With HSE06, we obtain for V_Si close to the interface between nitrided SiO₂ and the polar faces of 4H-SiC (3.2 Å into the 4H-SiC from interface 1, the Si face, (0001), of 4H-SiC against nitrided SiO2, at a site bonded to 4 C) (remark: one site in one model; a metastable level; this method missed its lab check) a vertical -1 → -2 trap level referenced to the VBM of 4H-SiC of 2.53 eV, a structural relaxation energy after vertical charging, q = -1 to q = -2 of 0.43 eV, a vertical -2 → -1 trap level referenced to the VBM of 4H-SiC of 1.75 eV, a structural relaxation energy after vertical charging, q = -2 to q = -1 of 0.35 eV and a configuration-coordinate difference ΔQ between the -1 and -2 charge states of 1.0 amu^½ Å.